DFT results

Crystal & Symmetry & Theory & Remark & Formation energy referenced to the Cm phases of Ga$_3$Al$_2$N$_2$P$_3$ and Ga$_3$Al$_2$N$_2$Sb$_3$ [meV/atom] \\
\hline
Ga3Al2N2Sb2P & Cm & LDA & doubtful: it includes the strain energy of another functional's geometry & 33.37 \\